Computed values

optB88-vdW//rev-vdW-DF2 gives Rh(C2H4)2Cp adsorbed on Rh(111) precovered with 5.1 H per nm² (1.57 nm² cell) (remark: the same calculation in rev-vdW-DF2 missed its lab check on clean surfaces) a formation energy (against Rh(C2H4)2Cp(g)) of -1.32 eV and a change in adsorbate binding energy from the clean surface (positive = weakened, negative = strengthened) of 0.06 eV. r2SCAN+rVV10 with spin–orbit coupling predicts that Cl_Se in a puckered SnSe single layer without substrate (remark: a shallow level, mostly set by the cell's size; depends on the cell's size; one charge is never the lowest in HSE06 (negative U); such values missed their lab check) has a (+1/0) charge transition level above the VBM of 1.09 eV, a donor ionization energy (+1/0) of 0.21 eV and a vacuum-referenced (+1/0) charge transition level of -3.56 eV. rev-vdW-DF2 on r2SCAN+rVV10 geometries gives one antimony atom on an unsupported 1H-phase WSe2 monolayer with one selenium vacancy on the upper side (remark: not checked against measurements) an Ea for penetration of the sheet from above, from the landing site of 6.27 eV and a permeation barrier through the sheet from the lower side, relative to the adsorption site where the atom lands of 3.20 eV. HSE06 ΔSCF on r2SCAN+rVV10 geometries gives a surface N atom (bonded to 3 Ga, and to Mo of the adsorbate; 0.1 Å above the adsorbate-free surface's top heavy atom) beside reacted MoO2Cl2 (split into ClMoO2 (on Ga and N) and Cl (on Ga)) on pristine GaN (10-10) facet (θ = 1.01 nm⁻²) (remark: its lab check passed, but had no case like this; other products may be lower) a N 1s binding energy (referenced to the vacuum level of the adsorbate-free surface, calibrated to one measured line) of 402.57 eV and a N 1s core-level shift with respect to the substrate line of 0.78 eV. r2SCAN-D4//ωB97X-D3(BJ) predicts that the gas-phase dissociation Zr(NMe2)2(OH) → Zr(NMe2)(OH) + NMe2 (remark: not checked against measurements; a ground state's spin is unsure) has a BDE at 0 K of 3.84 eV. DFT-PBEsol gives the band of the O-H stretch of hydrogen-bonded OH bonded to Si (the higher in wavenumber of 2 such; one mode per cell) at the reacting site before the step O-H* + SiMe2(NMe2)2 → O-SiMe(NMe2)2* + CH4 on a-SiO2 (4.1 OH/nm²) (lateral cell size 1.5 nm²) (remark: one small patch, and a learned potential made the glass) an avg. bond length (stretching bonds) of 0.991 Å. DFT-r2SCAN predicts that a substitutional nitrogen impurity (N_O) in an amorphous oxide of In and Zn in the atomic ratio 1:2 (O site, original bond lengths 1.96 Å (Zn) and 2.22, 2.23, 2.26 Å (In), Fermi energy at the CBM, relative to ½N2 and ½O2) (remark: a learned potential made the glass; not checked against measurements, and a related check on crystals missed; one site in one model) has an energy of formation for charge state +1 of 5.55 eV and an energy of formation for charge state -1 of 4.20 eV. RPBE//PBE0-D3(BJ) predicts that the gas-phase reaction (CH3)3CNH2 → CH3C(CH3)NH2 + CH3 has a ΔH_298K of reaction of 281.0 kJ/mol. r2SCAN+rVV10 predicts that anatase TiO2(001) with 4.7 terminal OH nm⁻², after Br substitution of 4.7 OH nm⁻² (lateral cell area of 1.28 nm²) (remark: from a provisional projection) has a ⟨ICOHP⟩ of intact Ti–O back bonds, before modification, surface Ti sites taking up 1 added Br of -4.52 eV and a final-state average ICOHP of the unbroken back bonds to O of surface Ti atoms having 1 added Br neighbors of -4.57 eV. ωB97M-V//ωB97X-D3(BJ) predicts that gaseous Co(CH3O)(CO)3 has a ground-state spin multiplicity (2S+1) of 3. LAK on r2SCAN geometries predicts that an O atom (bonded to 1 In, 1 Ga and 1 Zn; 3.46 Å from the defect) at interstitial H (charge -1; as H on metal; nearest metals Zn at 1.6 Å, Zn at 1.7 Å, In at 2.9 Å, In at 3.1 Å and Zn at 3.3 Å) in amorphous 2:1:3 indium-gallium-zinc oxide (remark: such values missed their lab check; a learned potential made the glass; usually not the lowest form at this charge) has a ¹⁷O NMR quadrupolar coupling parameter C_Q of 3.74 MHz. DFT-HSE06 predicts that regular Ga–O bond near the interface between amorphous InGaZnO4 and amorphous Al2O3 on top of it (2.3 Å into the amorphous InGaZnO4 from interface 1, total charge 0, reaction: among the atoms of Ga-O + HF, a step that breaks Ga-O and O-H and forms O-H) (remark: one path at one site in one model; a more direct path may be much lower; not checked against measurements) has an energy at the top of the minimum-energy path relative to the unreacted neutral site and isolated HF of 0.44 eV. r2SCAN+rVV10 gives a surface Mo atom (bonded to 10 Mo, and to C of the adsorbate; level with the adsorbate-free surface's top heavy atom; one of 2 alike) beside intact adsorbed RuCpEt(CO)2 on bare Mo(110) (coverage 0.89 per nm²) a min. Mo-Mo bond distance of 2.62 Å, a maximum bond distance r_max(Mo–Mo) of 3.25 Å and a d(Mo–C_ads) of 2.05 Å. CCSD(T)//ωB97X-D3(BJ) gives dissociative electron attachment to gas-phase GeCl(NH2)3 producing GeCl(NH2)2⁻ and NH2 (remark: not checked against measurements) an Eth (thermochemical, 0 K) of 1.31 eV. HSE06 on r2SCAN+rVV10 geometries predicts that Ce_Hf at the head-to-tail 90° (011) DW in o-HfO2 (Pca21) (twin operation (a,c,b) swapping the b and c axes, q = 0, defect position (0, 0, 0) in the non-polar parent cell, wall area per defect 74 Å²) (remark: not checked against measurements; the wall slides freely from some places) has an Eb to the domain wall (positive if attractive) of 0.075 eV. DFT-HSE06 gives polar Pca2₁ Hf0.5Zr0.5O2 with cation-site fractions of 3.12% Al and 3.12% Ta (σ = 0, single SQS configuration, Hf15Zr15AlTaO64) (remark: not checked against measurements) a calculated E_gap (counting any defect levels) of 5.3 eV.